Calculated properties

- Co₆Mo₇ (No. 166): r2SCAN meta-GGA density 10.15 g/cm³, avg. NN distance r_NN 2.461 Å, unit-cell parameter a 4.763 Å, c-axis lattice parameter 25.60 Å, average first-shell bond length around the Mo site 2.746 Å
- PbHg2BeTe4 (R3m): LAK hole conductivity effective mass (directional harmonic mean) 0.230 m₀
- SnVS₂Se₂ (No. 164): r2SCAN meta-GGA (remark: doubtful: it includes the strain energy of another functional's geometry) heat of formation -0.64 eV atom⁻¹
- Co5Pt6 (Immm): GGA-PBEsol calculated electronic band gap 0.00 eV
- InHgAsS (No. 160): HSE06 hybrid DFT calculated E_g (direct) 0.349 eV, hole conductivity effective mass (directional harmonic mean) 0.096 m₀
- ZrMn2Cd3 (P4/mmm): optB88-vdW magnetic moment 0.00 μB/atom
- Ti3VSi2N2 (P-3m1): PET-OMat-S (machine-learned potential) heat of formation -1.14 eV atom⁻¹
- quartz-type GeO₂: DFT-LDA calculated electronic band gap 3.48 eV [experimental value: band gap 6.6 eV (hexagonal, quartz type)]
- Pt₂Co₃ (No. 164), at the lattice parameters of Co₃Ni₂: BEEF-vdW magnetic moment 0.99 μB/atom
- ordered MgTiIrIn₀.₅Al₀.₅ (No. 115), biaxially strained by -0.5% in the (001) plane: HSE06 hybrid DFT cell volume per atom 15.6 Å^3/atom
- NiPd3InBi (P3m1): AM05 average DOS within approximately ±0.2 eV of the Fermi level 0.585 states/eV per atom
- NbHf₃O₈ (No. 65): r²SCAN+D3(BJ)-ATM (remark: doubtful: a missing or small moment may come from starting with too little spin, or none) average DOS within approximately ±0.4 eV of the Fermi level 0.410 states/eV per atom
- Cs4MgCdSn2 (C2/m): WC calculated electronic band gap 0.31 eV
- Sc₂SeTe₂ (No. 160), (0001)-plane biaxial strain: +2.4%, cell clamped out of plane: r²SCAN+rVV10 electron effective mass 0.69 m₀
- VNb₃As₄Te₄ (No. 5), at p = 4 GPa: HSE06 hybrid DFT calculated electronic band gap 0.00 eV
- Bi2Ge2O7 (Fd-3m), -1.2% uniaxial strain along [001]: PET-OMAD-S+D3(BJ) (machine-learned potential) cell volume per atom 11.7 Å^3/atom